First-principles data

We ran r2SCAN+rVV10 on Ca/Nb co-substituted Pca2₁ Hf0.5Zr0.5O2 (Ca on 6.25% of cation sites, Nb on 12.5% of cation sites) (fully relaxed, single Hf13Zr13Nb4Ca2O64 SQS) and found that its ECN of Ca is 6.7, its mean interatomic distance from Ca to its bonded neighbors is 2.290 angstrom, its ECN of O is 3.3 and its mean interatomic distance from O to its bonded neighbors is 2.123 angstrom. We ran r2SCAN+rVV10 on calcium-doped Hf0.5Zr0.5O2 in the polar Pca2_1 phase, Ca on 3.12% of cation sites with compensating V_O on 1.56% of O sites ((001) epitaxial film, -3% biaxial strain, alloy modeled by one Zr16Hf15CaO63 SQS) and found that its ECN of Ca is 5.8, its mean interatomic distance from Ca to its bonded neighbors is 2.267 angstrom, its ECN of Hf is 6.7, its mean interatomic distance from Hf to its bonded neighbors is 2.105 angstrom, its ECN of Zr is 6.7 and its mean interatomic distance from Zr to its bonded neighbors is 2.119 angstrom. We ran r2SCAN+rVV10 on ZrO2:Ca (3.12 cat%) in the monoclinic P21/c phase with compensating V_O on 1.56% of sites (in-plane cell vectors of the polar phase's (111) plane scaled by +3% biaxial strain, own orientation of lowest energy, one special quasi-random Zr31CaO63 cell) and found that its ECN of Ca is 5.9, its mean interatomic distance from Ca to its bonded neighbors is 2.290 angstrom, its ECN of Zr is 6.6, its mean interatomic distance from Zr to its bonded neighbors is 2.142 angstrom, its ECN of O is 3.4 and its mean interatomic distance from O to its bonded neighbors is 2.143 angstrom. We ran r2SCAN+rVV10 on calcium-doped HfO2 in the polar Pca2_1 phase, Ca on 9.38% of cation sites with compensating V_O on 4.69% of O sites (fully relaxed, single Hf29Ca3O61 SQS) (remark: the polar phase is strongly distorted; a more distorted form of the stress-free polar phase is lower) and found that its ECN of Ca is 6.6, its mean interatomic distance from Ca to its bonded neighbors is 2.339 angstrom, its ECN of Hf is 6.5, its mean interatomic distance from Hf to its bonded neighbors is 2.123 angstrom, its ECN of O is 3.4 and its mean interatomic distance from O to its bonded neighbors is 2.133 angstrom. We ran r2SCAN+rVV10 on (La, Ga) co-substituted perovskite CaTiO3 (2 La on Ca sites and 2 Ga on Ti sites per 8 formula units) (one quasi-random cell, stress-free, space group Pm) (remark: not checked against measurements) and found that its ECoN(Ca) is 7.7, its maximum calcium offset with respect to its site in the ideal structure is 0.34 angstrom, its ⟨Ti–X⟩ bond length is 1.951 angstrom, its minimum bond length around Ti is 1.876 angstrom, its ECoN(Ti) is 5.9 and its maximum titanium offset with respect to its site in the ideal structure is 0.08 angstrom. We ran r2SCAN+rVV10 on Ca-substituted Pbca Hf0.5Zr0.5O2 (antipolar orthorhombic), Ca/(all cations) = 6.25%, compensating O vacancy site fraction = 3.12% (fully relaxed, single Hf15Zr15Ca2O62 SQS) and found that its ECN of Ca is 5.8, its mean interatomic distance from Ca to its bonded neighbors is 2.312 angstrom, its ECN of Hf is 6.6, its mean interatomic distance from Hf to its bonded neighbors is 2.123 angstrom, its ECN of Zr is 6.6 and its mean interatomic distance from Zr to its bonded neighbors is 2.145 angstrom. We ran r2SCAN+rVV10 on antipolar Pbca ZrO2 with a cation-site Ca fraction of 3.12% and O-site vacancy fractions of 1.56% compensating plus 1.56% uncompensated (fully relaxed, single Zr31CaO62 SQS) and found that its ECN of Ca is 6.0, its mean interatomic distance from Ca to its bonded neighbors is 2.304 angstrom, its ECN of Zr is 6.6, its mean interatomic distance from Zr to its bonded neighbors is 2.145 angstrom, its ECN of O is 3.4 and its mean interatomic distance from O to its bonded neighbors is 2.146 angstrom. When wurtzite Al0.67Sc0.33N with Ca on 4.17% of the cation sites and Ti on 4.17% of the cation sites (stress-free, one quasi-random Al28Sc16Ti2Ca2N48 cell) is calculated with r2SCAN+rVV10, the ECN of Ca is 4.0, the mean interatomic distance from Ca to its bonded neighbors is 2.254 angstrom, the ECN of N is 3.7 and the mean interatomic distance from N to its bonded neighbors is 1.958 angstrom. When a perovskite-type SrTiO3/CaHfO3 superlattice with (111) interfaces (2 and 2 cation planes in turn, stress-free, space group R3) is calculated with r2SCAN+rVV10 (remark: not checked against measurements), the ECoN(Ca) is 5.9, the maximum calcium offset with respect to its site in the ideal structure is 0.47 angstrom, the ⟨Ti–X⟩ bond length is 1.953 angstrom, the minimum bond length around Ti is 1.874 angstrom, the ECoN(Ti) is 5.6 and the maximum titanium offset with respect to its site in the ideal structure is 0.15 angstrom. When the anatase polymorph of TiO2 doped substitutionally with 1 Ca (for Ti) and interstitially with 2 H per 16 formula units (lowest-energy configuration found, zero stress, space group C2) is calculated with r2SCAN+rVV10 (remark: not checked against measurements), the ECoN(Ca) is 6, the maximum calcium offset with respect to its site in the ideal structure is 0.03 angstrom, the maximum oxygen offset with respect to its site in the ideal structure is 0.61 angstrom, the ⟨H–X⟩ bond length is 0.970 angstrom, the minimum bond length around H is 0.970 angstrom and the ECoN(H) is 1. We ran r2SCAN+rVV10 on polar orthorhombic (Pca21) HfO2 with Ca on 3.12% of the cation sites and compensating vacancies on 1.56% of the O sites (clamped to the polar phase's (001) plane at -3% biaxial strain, in its own lowest orientation, one quasi-random Hf31CaO63 cell) and found that its ECN of Ca is 5.9, its mean interatomic distance from Ca to its bonded neighbors is 2.284 angstrom, its ECN of Hf is 6.7, its mean interatomic distance from Hf to its bonded neighbors is 2.119 angstrom, its ECN of O is 3.4 and its mean interatomic distance from O to its bonded neighbors is 2.120 angstrom. We ran r2SCAN+rVV10 on HfO2 in the tetragonal P42/nmc structure with Ca replacing 6.25% of the cations, charge-balanced by vacancies on 3.12% of the O sites (in-plane cell vectors of the polar phase's (111) plane scaled by -2% biaxial strain, own orientation of lowest energy, one special quasi-random Hf30Ca2O62 cell) (remark: the tetragonal cell is distorted, and is tetragonal only on average) and found that its ECN of Ca is 6.9, its mean interatomic distance from Ca to its bonded neighbors is 2.367 angstrom, its ECN of Hf is 6.7, its mean interatomic distance from Hf to its bonded neighbors is 2.124 angstrom, its ECN of O is 3.4 and its mean interatomic distance from O to its bonded neighbors is 2.132 angstrom.